crystal & space group & theory & remark & ΔH_f [eV per atom] \\
\hline
MgCdSn2O4 & P4mm & rev-vdW-DF2 & - & -1.51 \\
Pb2TiHfO6 & P4/mmm & SevenNet-l3i5 (machine-learned potential) & - & -2.41 \\
AuAg3Sn4 & Pmma & LDA & doubtful: it includes the strain energy of another functional's geometry & -0.05 \\
Mn4OF6 & Ccce & PBE+U & - & -2.77 \\
FePtNi2 & Fm-3m & PBE & doubtful: a missing or small moment may come from starting with too little spin, or none & 0.23 \\
CrGa4 & Im-3m & MS2 & - & -0.11 \\
InGaS2 & I222 & PET-MAD-S 1.6 (machine-learned potential) & - & -0.58 \\
CSi2O6 & C2 & PBEsol+D3(BJ) & doubtful: it includes the strain energy of another functional's geometry & -2.15 \\
In2AlSb2As & P3m1 & PET-OMat-S (machine-learned potential) & - & -0.17 \\
Li4CuAsF3 & P6/mmm & PET-MAD-S 1.6 (machine-learned potential) & - & -1.81 \\
Hf6TaSi7 & C2/m & PBE & - & -0.49 \\
Ca2N (calcium subnitride) & R-3m & PET-OMAD-S (machine-learned potential) & - & -0.84 \\
CuGaS2 (copper thiogallate) & Pmn2_1 & PET-MAD-S 1.6 (machine-learned potential) & - & -0.65 \\
Si2GeSn & P-4m2 & LDA & - & 0.11 \\
ZrVC2 & P4/mmm & PBE & - & -0.54 \\
LaTiSi & I4_1md & PBE & - & -0.27 \\